Simulation summary

ordered Hf1.5Zr0.5Ni2GaSb (C2, no. 5) / SevenNet-l3i5 (machine-learned potential) / V/N: 18.4 A^3/atom